Calculated properties

At the DFT (r2SCAN) level, nitrogen on the oxygen site near the interface of a-HfO2 on a-InGa3Zn2O8 (1.5 Å into the amorphous InGa3Zn2O8 from interface 1, at a site bonded to 2 Ga + 1 Hf) (remark: one site in one model; one charge is only metastable; the glass itself may hold the carrier; includes a wider rearrangement of the stack; not converged with the cell's size; the same calculation in HSE06 missed its lab check) shows a +1/0 trap level above the valence band edge of amorphous InGa3Zn2O8 of 2.34 eV and a +1/-1 trap level above the valence band edge of amorphous InGa3Zn2O8 of 1.76 eV.

At the TASK level, interstitial O near the interface of amorphous Al2O3 on amorphous InGa3Zn2O8 (5.4 Å into the amorphous Al2O3 from interface 1, bonded to 1 Al + 1 O at charge 0, bonded to 3 Al at charge -2) (remark: one site in one model; a metastable level in HSE06; the same calculation in HSE06 missed its lab check) shows a 0/-1 trap level above the valence band edge of amorphous InGa3Zn2O8 of 1.32 eV and a -1/-2 trap level above the valence band edge of amorphous InGa3Zn2O8 of 0.29 eV.